Computed values

Zn6S3Se2Te in P3m1; MACE-MPA-0 (machine-learned potential); G_VRH 24.88 GPa; modulus of elasticity (Hill average) 65.12 GPa; single-crystal elastic constant C11 90.42 GPa; single-crystal elastic constant C12 42.51 GPa; single-crystal elastic constant C13 32.92 GPa; single-crystal elastic constant C33 113.7 GPa
NiFe3Mn4 in P4/mmm; MEAM (force field); G_VRH 56.25 GPa; modulus of elasticity (Hill average) 150.5 GPa; single-crystal elastic constant C11 178.8 GPa; single-crystal elastic constant C12 148.9 GPa; single-crystal elastic constant C13 132.8 GPa; single-crystal elastic constant C33 202.4 GPa
Hf2CN4 in P-3m1; PET-OMAD-S (machine-learned potential); G_VRH 28.95 GPa; modulus of elasticity (Hill average) 82.27 GPa; single-crystal elastic constant C11 239.8 GPa; single-crystal elastic constant C12 167.5 GPa; single-crystal elastic constant C13 103.2 GPa; single-crystal elastic constant C33 330.8 GPa
AlScInN3 in C2/m; MACE-MPA-0 (machine-learned potential); G_VRH 118.8 GPa; modulus of elasticity (Hill average) 296.9 GPa; highest Gamma-point phonon wavenumber of the calculated cell 612.4 cm-1; Hill-averaged Poisson ratio 0.249; polycrystalline P-wave velocity 7.864 km s⁻¹; polycrystalline transverse sound velocity 4.545 km s⁻¹
Co4MnY in F-43m; SevenNet-0 (machine-learned potential); G_VRH 29.54 GPa; modulus of elasticity (Hill average) 81.39 GPa; single-crystal elastic constant C11 137.7 GPa; single-crystal elastic constant C12 97.27 GPa; single-crystal elastic constant C44 38.13 GPa; Hill-averaged Poisson ratio 0.378
Mo4Ti2Nb3 in P-3m1; MACE-MPA-0 (machine-learned potential); G_VRH 49.39 GPa; modulus of elasticity (Hill average) 136.3 GPa; single-crystal elastic constant C11 257.1 GPa; single-crystal elastic constant C12 143.9 GPa; single-crystal elastic constant C13 167.1 GPa; single-crystal elastic constant C33 237.3 GPa
K2Sn2PSb in P3m1; PBEsol; G_VRH 15.96 GPa; modulus of elasticity (Hill average) 39.87 GPa; single-crystal elastic constant C11 53.04 GPa; single-crystal elastic constant C12 17.01 GPa; single-crystal elastic constant C13 15.91 GPa
V2Os3 in I4/mmm; PET-OMat-S (machine-learned potential); G_VRH 110.7 GPa; modulus of elasticity (Hill average) 293.2 GPa; single-crystal elastic constant C11 414.8 GPa; single-crystal elastic constant C12 206.6 GPa; single-crystal elastic constant C13 219.1 GPa; single-crystal elastic constant C33 386.2 GPa
Ga3AlSb3P in R3m; optB88-vdW; G_VRH 31.40 GPa; modulus of elasticity (Hill average) 77.84 GPa; highest Gamma-point phonon wavenumber of the calculated cell 355.6 cm-1; enthalpy of mixing ΔH_mix from the P-43m end members Ga4Sb3P and Al4Sb3P 1.961 meV/atom; Hill-averaged Poisson ratio 0.239; Vickers hardness (empirical model) 4.742 GPa
AlScN2 in Pmmm; r2SCAN; G_VRH 174.8 GPa; modulus of elasticity (Hill average) 420.9 GPa; Hill-averaged Poisson ratio 0.204; polycrystalline P-wave velocity 10.59 km s⁻¹; polycrystalline transverse sound velocity 6.460 km s⁻¹
TaMo3Au2 in Amm2; PET-OMat-S (machine-learned potential); G_VRH 30.40 GPa; modulus of elasticity (Hill average) 86.81 GPa; highest Gamma-point phonon wavenumber of the calculated cell 213.3 cm-1; Hill-averaged Poisson ratio 0.428; polycrystalline P-wave velocity 4.101 km s⁻¹; polycrystalline transverse sound velocity 1.458 km s⁻¹
LuGeTe3 in P-31m; SevenNet-0+D3(BJ) (machine-learned potential); G_VRH 11.33 GPa; modulus of elasticity (Hill average) 30.19 GPa; single-crystal elastic constant C11 57.84 GPa; single-crystal elastic constant C12 26.93 GPa; single-crystal elastic constant C13 19.14 GPa; single-crystal elastic constant C33 35.62 GPa
RbCl2F in P4/mmm; BEEF-vdW; G_VRH 4.42 GPa; modulus of elasticity (Hill average) 12.20 GPa; single-crystal elastic constant C11 28.46 GPa; single-crystal elastic constant C12 9.92 GPa; single-crystal elastic constant C13 5.93 GPa
Ca3BaSe4 in Pm-3m; PET-OMAD-S (machine-learned potential); G_VRH 28.25 GPa; modulus of elasticity (Hill average) 70.91 GPa; highest Gamma-point phonon wavenumber of the calculated cell 191.2 cm-1; enthalpy of mixing ΔH_mix from the Fm-3m end members BaSe and CaSe 93.18 meV/atom; Hill-averaged Poisson ratio 0.255; polycrystalline P-wave velocity 4.529 km s⁻¹
Mo2NbC in Cmcm; PET-MAD-S 1.6 (machine-learned potential); G_VRH 98.75 GPa; modulus of elasticity (Hill average) 258.9 GPa; Hill-averaged Poisson ratio 0.311; polycrystalline P-wave velocity 6.272 km s⁻¹; polycrystalline transverse sound velocity 3.285 km s⁻¹; Debye temperature from elastic wave velocities 459.8 K
RuMoHf2 in P4/mmm; SevenNet-l3i5 (machine-learned potential); G_VRH 29.65 GPa; modulus of elasticity (Hill average) 84.06 GPa; single-crystal elastic constant C11 239.4 GPa; single-crystal elastic constant C12 148.7 GPa; single-crystal elastic constant C13 132.6 GPa; single-crystal elastic constant C33 229.8 GPa